DFT results

With PBE, we obtain for the (100) surface of orthorhombic PdSe2 (space group Pbca) (6.3 Å film) an average nearest-neighbor distance of 2.491 angstrom, a separation of the film's two opposite outermost atomic planes of 4.821 angstrom and a shortest interatomic distance of 2.461 angstrom. Calculations on the (001) surface of NiWO4 (space group P2/c) (9.9 Å film) with PBE yield an average nearest-neighbor distance of 1.865 angstrom, a separation of the film's two opposite outermost atomic planes of 9.238 angstrom and a shortest interatomic distance of 1.785 angstrom. Calculations on a two-dimensional structure of MoWS₄ (space group Cm) (2-layer slab) with PBE+D3(BJ) yield an average nearest-neighbor distance of 2.403 angstrom, a height difference Δz between the highest and lowest atoms of 9.188 angstrom and an average layer spacing d_avg of 6.045 angstrom. Calculations on the (010) surface of NiCoGe₂ (space group Pmc2₁) (6.0 Å thick) with PBE yield an average nearest-neighbor distance of 2.310 angstrom, a separation of the film's two opposite outermost atomic planes of 4.502 angstrom and a shortest interatomic distance of 2.291 angstrom. With PBE, we obtain for the (010) surface of TaNbP2 (space group Cm) (6.7 Å film) an average nearest-neighbor distance of 2.463 angstrom, a separation of the film's two opposite outermost atomic planes of 5.316 angstrom and a shortest interatomic distance of 2.404 angstrom. Calculations on the (100) surface of TiGeSb (space group P4/nmm) (9.2 Å film) with PBEsol yield an average nearest-neighbor distance of 2.696 angstrom, a separation of the film's two opposite outermost atomic planes of 7.426 angstrom and a shortest interatomic distance of 2.594 angstrom. Calculations on the (100) surface of PdFeSi₂ (space group P2₁) (13.9 Å thick) with PBE (remark: doubtful) yield an average nearest-neighbor distance of 2.372 angstrom, a separation of the film's two opposite outermost atomic planes of 12.44 angstrom and a shortest interatomic distance of 2.312 angstrom. Calculations on the (010) surface of InSe (indium(II) selenide) (space group Pnnm) (11.1 Å thick) with PBEsol yield an average nearest-neighbor distance of 2.709 angstrom, a separation of the film's two opposite outermost atomic planes of 8.305 angstrom and a shortest interatomic distance of 2.652 angstrom. With PBE, we obtain for the (001) surface of MoTi₂Si₆ (space group C222) (13.0 Å thick) an average nearest-neighbor distance of 2.561 angstrom, a separation of the film's two opposite outermost atomic planes of 10.98 angstrom and a shortest interatomic distance of 2.540 angstrom. Calculations on the (11-20) surface of ZnMgO₂ (space group P3m1) (8.2 Å thick) with PBE yield an average nearest-neighbor distance of 1.944 angstrom, a separation of the film's two opposite outermost atomic planes of 6.645 angstrom and a shortest interatomic distance of 1.886 angstrom. With PBE, we obtain for the (010) surface of Al₃GaPAs₃ (space group Cm) (8.0 Å thick) an average nearest-neighbor distance of 2.411 angstrom, a separation of the film's two opposite outermost atomic planes of 6.623 angstrom and a shortest interatomic distance of 2.346 angstrom. Calculations on the (100) surface of In₃PAsSb (space group Imm2) (8.6 Å thick) with LDA yield an average nearest-neighbor distance of 2.583 angstrom, a separation of the film's two opposite outermost atomic planes of 7.152 angstrom and a shortest interatomic distance of 2.496 angstrom.